Simulation summary

We ran SevenNet-0 (machine-learned potential) on a neutral C monovacancy in MgV4AlC2 (P-6m2) (32-atom cell, from the pure elements) and found that its defect formation energy is 1.9 eV.
We ran vdW-DF-C09 on the (001) surface of LaIrAl2 (Cmcm) (3.7 Å film) and found that its workfunction is 3.3 eV.
We ran DFT-HSE06 on the (100) facet of Ca2Cu2Ga (Immm) (4.2 Å film) and found that its workfunction is 2.8 eV.
We ran DFT (LDA) on the (010) surface of Zr2ZnSi (Amm2) (5.7 Å film) (remark: doubtful: it includes the strain energy of another functional's geometry) and found that its surface energy per unit area is 2.4 J m⁻².